DFT results

formula; space group; theory; result
triclinic C₁₆H₁₄F₂O₃S; P1; r²SCAN+rVV10; "electron mass (at 21° from [1−1−1]) 1.3 m_e; electron mass (at 13° from [111]) 2.9 m_e; electron mass (at 18° from [01−1]) 32 m_e"
orthorhombic Er₂SiO₄S; Cmce; r²SCAN; "hole mass (along c) 0.31 m_e; hole mass (along a) 1.8 m_e; hole mass (along b) 36 m_e"